Tl2S (dithallium sulfide), two-dimensional crystal; MACE-MPA-0 (machine-learned potential); mean 2D Young's modulus: 10.70 N/m
HfSSe, two-dimensional crystal; DFT-LDA; mean 2D Young's modulus: 77.53 N/m
ordered W0.5Mo0.5Se2, two-dimensional crystal; MACE-MPA-0 (machine-learned potential); mean 2D Young's modulus: 119.0 N/m
PtSe2, sheet; DFT-LDA; mean 2D Young's modulus: 69.15 N/m
PdS2 (palladium disulfide), two-dimensional crystal; r2SCAN meta-GGA; mean 2D Young's modulus: 66.40 N/m
GaSe, sheet; DFT (PBEsol); mean 2D Young's modulus: 71.19 N/m
BiInPI, two-dimensional crystal; DFT (PBEsol); mean 2D Young's modulus: 46.24 N/m
ordered InSbS0.5Te2.5, two-dimensional crystal; DFT (PBE); mean 2D Young's modulus: 47.31 N/m
WS2 (tungsten(IV) sulfide), two-dimensional crystal; DFT (PBE); mean 2D Young's modulus: 139.0 N/m
WMoS4, sheet; GFN1-xTB (tight binding); mean 2D Young's modulus: 95.41 N/m
TlGaSe2 (thallium gallium selenide), two-dimensional crystal; DFT (PBEsol); mean 2D Young's modulus: 53.06 N/m
AlBN2, sheet; RPBE+D3; mean 2D Young's modulus: 146.9 N/m
ordered In0.5Ga0.5Te, two-dimensional crystal; DFT (PBEsol); mean 2D Young's modulus: 49.63 N/m
InSe, sheet; revPBE+D3(BJ); mean 2D Young's modulus: 22.64 N/m
ZrS2 (zirconium disulphide), two-dimensional crystal; optB88-vdW; mean 2D Young's modulus: 75.04 N/m
SnI2 (stannous iodide), two-dimensional crystal; rSCAN; mean 2D Young's modulus: 16.97 N/m
As (arsenic), two-dimensional crystal; r2SCAN meta-GGA; mean 2D Young's modulus: 58.97 N/m
Bi2S3 (bismuth sulphide), two-dimensional crystal; PBE+D4; mean 2D Young's modulus: 69.30 N/m
CdBr2 (cadmium dibromide), two-dimensional crystal; DFT-LDA; mean 2D Young's modulus: 28.36 N/m
PbSb2Te4, sheet; PET-OMat-S (machine-learned potential); mean 2D Young's modulus: 55.03 N/m
ordered Hg0.5Zn0.5Br2, two-dimensional crystal; DFT (PBEsol); mean 2D Young's modulus: 21.57 N/m
GeTe (germanium(II) telluride), two-dimensional crystal; DFT (PBEsol); mean 2D Young's modulus: 51.29 N/m
SnSe2 (stannic selenide), two-dimensional crystal; DFT (PBE); mean 2D Young's modulus: 56.11 N/m
Pb2SSe, sheet; DFT (PBE); mean 2D Young's modulus: 36.09 N/m
BSb (boron antimonide), two-dimensional crystal; revPBE+D3(BJ); mean 2D Young's modulus: 90.47 N/m